compound; symmetry; case; method; remark; result; measured
Ga2Al4P3As3; P3m1; -; r2SCAN; -; lowest optical phonon at the zone centre (negative if imaginary) 49.83 cm⁻¹; -
CrSn12; Im-3; -; PBEsol; -; lowest optical phonon at the zone centre (negative if imaginary) 45.52 cm⁻¹; -
Rh5Mn; P-3m1; -; SevenNet-l3i5 (machine-learned potential); -; lowest optical phonon at the zone centre (negative if imaginary) 55.67 cm⁻¹; -
V2TaC2; C2/c; -; PET-OMat-S (machine-learned potential); -; lowest optical phonon at the zone centre (negative if imaginary) 139.2 cm⁻¹; -
LaIrPd; Imma; -; PBEsol; -; lowest optical phonon at the zone centre (negative if imaginary) 49.36 cm⁻¹; -
SrCaFeH6; F-43m; -; PBEsol; -; "lowest optical phonon at the zone centre (negative if imaginary) 174.0 cm⁻¹; birefringence (extraordinary less ordinary index) 0.000"; -
NaBaOH; P4/nmm; -; MACE-MPA-0 (machine-learned potential); -; lowest optical phonon at the zone centre (negative if imaginary) -48.10 cm⁻¹; -
BaMgPH; P4/nmm; -; PBEsol; -; "lowest optical phonon at the zone centre (negative if imaginary) 80.94 cm⁻¹; mean electronic relative permittivity 7.092; long-wavelength refractive index (mean over directions) 2.663"; -
In2Tl2Al3Sb7; R3m; -; PET-OMat-S (machine-learned potential); -; lowest optical phonon at the zone centre (negative if imaginary) 15.91 cm⁻¹; -
FeNi8Ag2; C2/m; -; MACE-MPA-0 (machine-learned potential); -; lowest optical phonon at the zone centre (negative if imaginary) 101.8 cm⁻¹; -
HfNiSi3; Cmmm; -; PET-OMat-S (machine-learned potential); -; lowest optical phonon at the zone centre (negative if imaginary) -41.43 cm⁻¹; -
B1 barium sulfide; -; +2.4% biaxial strain in the (111) plane, other dimensions held; PBEsol; -; "lowest optical phonon at the zone centre (negative if imaginary) 128.5 cm⁻¹; mean electronic relative permittivity 4.882; long-wavelength refractive index (mean over directions) 2.209; birefringence (extraordinary less ordinary index) -0.012"; "unstrained BaS (Fm-3m): refractive index 2.075 (extrapolated to infinite wavelength); unstrained BaS (rock-salt, Fm-3m): electronic permittivity 4.64"
ScRhInAl4; P4/mmm; -; PET-OMat-S (machine-learned potential); -; lowest optical phonon at the zone centre (negative if imaginary) 112.2 cm⁻¹; -
C3H6CrN2O6; P2_1/m; at 2 GPa; r2SCAN+rVV10; -; lowest optical phonon at the zone centre (negative if imaginary) 34.96 cm⁻¹; -
CsGeO6Br; P312; -; PBEsol; -; "lowest optical phonon at the zone centre (negative if imaginary) 56.31 cm⁻¹; mean electronic relative permittivity 3.574; long-wavelength refractive index (mean over directions) 1.891"; -
ZnHf4In5; P4/mmm; -; MACE-MPA-0 (machine-learned potential); -; lowest optical phonon at the zone centre (negative if imaginary) 17.69 cm⁻¹; -
Zr2Co3NiSi4; P-4m2; -; PET-OMat-S (machine-learned potential); -; lowest optical phonon at the zone centre (negative if imaginary) 109.0 cm⁻¹; -
Li2YScSe4; P2/m; -; PBEsol; -; lowest optical phonon at the zone centre (negative if imaginary) 73.05 cm⁻¹; -
HfTa3SiC2; Cmcm; -; MACE-MPA-0 (machine-learned potential); -; lowest optical phonon at the zone centre (negative if imaginary) -51.65 cm⁻¹; -
Tl2CdZnF6; Fm-3m; -; PET-MAD-S 1.6 (machine-learned potential); -; lowest optical phonon at the zone centre (negative if imaginary) 38.31 cm⁻¹; -
NaSr3Ta2O9; P-3m1; -; MACE-MPA-0 (machine-learned potential); -; lowest optical phonon at the zone centre (negative if imaginary) -152.5 cm⁻¹; -
IrCu6; C2/m; -; MACE-MPA-0 (machine-learned potential); -; lowest optical phonon at the zone centre (negative if imaginary) 77.39 cm⁻¹; -
C15H10O2; P-1; -; rVV10; -; lowest optical phonon at the zone centre (negative if imaginary) 36.11 cm⁻¹; -
C15 UIr2; -; -; LDA; doubtful; lowest optical phonon at the zone centre (negative if imaginary) -43.01 cm⁻¹; -